DFT results

oxygen vacancy with incorporated sulfur near the interface of amorphous SiO₂ on amorphous InGaZnO₄, model 2, z = 6.6 Å into amorphous InGaZnO₄, with z = 0 at interface 1; TASK (remark: one site in one model; shallow levels aren't counted); stable charge with the Fermi level at the VBM of amorphous InGaZnO4: 2 e; stable charge with the Fermi level at the CBM of amorphous InGaZnO4: 0.00 e